Computed values

Q: What does r2SCAN meta-GGA give for NaLi<sub>3</sub>F<sub>4</sub> [R-3m, no. 166]?
A: The V/N is 8.9 Å³/atom.

Q: What does r2SCAN meta-GGA give for MoNi<sub>4</sub> [I4/m, no. 87]?
A: The spin polarization of the current (negative for minority spin) is 0.0 %, the smallest principal plasma frequency is 2.94 eV, the ħω_p (largest principal component) is 3.77 eV, the resistivity–MFP product is 11.0 10⁻¹⁶ Ω m², the best-axis ρλ product is 8.9 10⁻¹⁶ Ω m² and the ρ × λ (worst-case axis) is 12.5 10⁻¹⁶ Ω m².

Q: What does r2SCAN+U give for BeNiF<sub>6</sub> [R-3, no. 148]?
A: The ρ<sub>calc</sub> is 4.10 g cm⁻³ and the signed distance to the hull of all other phases (positive above) is 103 meV per atom.

Q: What does r2SCAN meta-GGA give for β-MoSi<sub>2</sub>?
A: The net magnetic moment μ is 0.00 μB per atom.